{"compound": "hexagonal Sr2Pd6Ge3", "space_group": "P-62m", "method": "r2SCAN", "colour CIELAB (L*)": 78, "colour CIELAB (a*)": -2, "colour CIELAB (b*)": 1, "colour CIELAB (C*)": 2}